At the r2SCAN level, Sr<sub>2</sub>CN<sub>2</sub>F<sub>2</sub> in P-3m1, trigonal (temperature: 600 K) shows a frequency at which the normalised accumulated lattice thermal conductivity reaches 50% of 76 cm⁻¹ and a frequency at which the normalised accumulated lattice thermal conductivity reaches 90% of 164 cm⁻¹.
According to r2SCAN, MoPt in Pmma (at 600 K) has a frequency at which the normalised accumulated lattice thermal conductivity reaches 50% of 112 cm⁻¹ and a frequency at which the normalised accumulated lattice thermal conductivity reaches 90% of 184 cm⁻¹.
According to r2SCAN+rVV10, Gd<sub>2</sub>GeCl<sub>2</sub> in P-3m1, trigonal (temperature: 600 K) has a frequency at which the normalised accumulated lattice thermal conductivity reaches 50% of 54 cm⁻¹ and a frequency at which the normalised accumulated lattice thermal conductivity reaches 90% of 108 cm⁻¹.
According to r2SCAN+rVV10, VO(AsO4) in P21/c (at 600 K) has a frequency at which the normalised accumulated lattice thermal conductivity reaches 50% of 70 cm⁻¹ and a frequency at which the normalised accumulated lattice thermal conductivity reaches 90% of 303 cm⁻¹.
According to r2SCAN, KMoO2(AsO4) in Pnma (at 300 K) has a frequency at which the normalised accumulated lattice thermal conductivity reaches 50% of 77 cm⁻¹ and a frequency at which the normalised accumulated lattice thermal conductivity reaches 90% of 313 cm⁻¹.
According to r2SCAN, IrZnAgF<sub>6</sub> in P-31c, trigonal (temperature: 300 K) has a frequency at which the normalised accumulated lattice thermal conductivity reaches 50% of 38 cm⁻¹ and a frequency at which the normalised accumulated lattice thermal conductivity reaches 90% of 134 cm⁻¹.
According to r2SCAN+rVV10, α-lead monoxide (temperature: 300 K) has a frequency at which the normalised accumulated lattice thermal conductivity reaches 50% of 42 cm⁻¹ and a frequency at which the normalised accumulated lattice thermal conductivity reaches 90% of 285 cm⁻¹.
According to r2SCAN+rVV10, Bi<sub>2</sub>ZnCaSr in Cmc2<sub>1</sub>, orthorhombic (temperature: 300 K) has a frequency at which the normalised accumulated lattice thermal conductivity reaches 50% of 32 cm⁻¹ and a frequency at which the normalised accumulated lattice thermal conductivity reaches 90% of 121 cm⁻¹.